Simulation summary

a-InGaZnO4 model prepared by cooling at 3 K/ps, O atom (bonded to 1 In, 1 Ga and 2 Zn; 2.62 Å from the defect) at an O vacancy (charge 0; the missing O was bonded to 2 Ga and 1 Zn; nearest metals Ga at 1.4 Å, Zn at 1.4 Å, Ga at 2.1 Å, Zn at 3.5 Å and Zn at 3.6 Å) | HSE06 on r2SCAN geometries (remark: such values missed their lab check; a learned potential made the glass) | ¹⁷O quadrupole coupling C_Q (eQV_zz/h): -3.43 MHz